- FeNi2 in No. 10, (001) facet, 18.1 Å thick film: PBEsol surface energy 2.49 J/m2
- Ca2InN in No. 63, (001) facet, 7.5 Å thick film: r2SCAN density of states at the Fermi level 0.561 states/eV per atom
- LuAP (LuAlO3) in No. 161: PBE mean electron effective mass 0.37 m_e
- Al2In2AsSb3 in No. 38: PET-OMAD-S (machine-learned potential) bulk modulus 50 GPa
- Fe5CoNi2 in Cmm2: MACE-MPA-0 (machine-learned potential) formation energy 0.02 eV/atom
- Pt3PdSi4 in No. 6: PBEsol lattice constant a 5.574 Å, lattice constant b 3.567 Å, lattice constant c 5.957 Å
- PdPt2Co3O6 in C2/m, (010) surface, 8.4 Å film: PBEsol work function 4.63 eV
- ScGe2SbTe5 in No. 156: HSE06 calculated widest gap near the Fermi level 0.709 eV, calculated gap between filled and empty levels 0.709 eV
- MoTaS4 in No. 187, neutral hydrogen at an interstitial site, vs. pure elements, 24 atoms/cell: PBE+D3(BJ) formation energy 0.04 eV
- aluminum monoselenide (AlSe), 2D form: PBE electron affinity 3.83 eV
- In3P2As in No. 119: PBE volume 27.3 Å³/atom
- SnSiO4 in No. 109: LDA calculated band gap 2.43 eV
- B1 lead selenide: PBEsol lattice constant a 6.104 Å, density 8.359 g/cm³, mean distance to the nearest neighbour 3.052 Å, shortest distance between two atoms 3.052 Å; vs experimental value: a = 6.124 Å (halite, 298 K), density 8.1 g/cm³ (300 K)
- Pt2GeSi, (100) film, about 7 Å thick (on the ordered crystal's own axes): PBE work function 4.79 eV
- bismuth niobate (BiNbO4) in No. 13: PBE bulk modulus 106 GPa
- HfGa2-type TiAl2: vdW-DF-cx density of states within about 0.4 eV of the Fermi level 0.460 states/eV per atom
- β-Ge3N4 in P63/m, neutral Ge vacancy, 28-atom cell, Ge-rich: PBEsol formation energy 9.44 eV
- In3Sb3SeTe2S6 in No. 8: PBE calculated band gap 0.24 eV
- α-titanium monoxide, (100) facet, 5.3 Å thick film: PBEsol calculated band gap 0.00 eV
- WMoN2 in No. 26, substitutional tantalum on the tungsten site, with 12.5% tantalum: PBEsol density of states within about 0.4 eV of the Fermi level 0.409 states/eV per atom
- B4PN3 in No. 215: SevenNet-l3i5 (machine-learned potential) bulk modulus 370 GPa
- GeSi2O6 in No. 5, substitutional aluminum on the silicon site, with 25% aluminum: PBE net spin moment of the cell 1 μB, largest spin moment on one atom 0.196 μB
- face-centered cubic lithium, (001) facet, 19.4 Å thick film: PBEsol mean distance to the nearest neighbour 3.048 Å, distance between the film's outermost nuclei 17.24 Å, shortest distance between two atoms 3.039 Å
- Sc2TaNbO8 in No. 65, (010) facet, 10.4 Å thick film: HSE06 calculated band gap 3.44 eV
- L10 NiFe in No. 123, (110) facet, 5.3 Å thick film: PBE work function 4.64 eV
- Ca4Bi2O in No. 139, (100) facet, 9.4 Å thick film: PBEsol ionization energy 3.06 eV
- C14 HfAl2, (10-10) facet, 4.5 Å thick film: PBEsol work function 3.93 eV
- Cd4Te3Se in No. 215: vdW-DF-cx shear modulus (Hill average) 10.76 GPa, Young's modulus (Hill average) 29.98 GPa, energy of mixing from CdTe and CdSe in the F-43m structure 9.762 meV/atom, Poisson's ratio (Hill average) 0.394, longitudinal speed of sound in a polycrystal 3.252 km/s, transverse speed of sound in a polycrystal 1.363 km/s
- BiSbSe3, neutral antimony vacancy defect in a sheet, 35-site supercell: r2SCAN work function 5.86 eV
- chromium tantalate (CrTaO4) in No. 65: PET-OMat-S (machine-learned potential) volume 11.3 Å³/atom
- AlB2N3, 2D form: PET-MAD-S 1.6 (machine-learned potential) formation energy -1.18 eV/atom
- GaS, neutral Ga-on-S antisite in a sheet, 36-atom cell: LDA largest spin moment on one atom 0.266 μB